## Si(100)-(2×1), with one H on each dimer atom, reaction Mo(CO)6 → Mo(CO)5* + CO, 1.18 nm² cell, gas at 10 Pa
transition-state theory on optB88-vdW//r²SCAN+rVV10 results
remark: r2SCAN+rVV10 missed its lab check on sticking probabilities
Arrhenius E$_{a}$ of the reaction from the adsorbed state at 250 °C: 1.36 eV
log10[k(250 °C)/s⁻¹] for the adsorbed precursor state reacting: 0.5
log10 of the rate constant of the reverse reaction in s⁻¹ at 250 °C: 5.2
log10 of the reaction probability at 250 °C: -12.0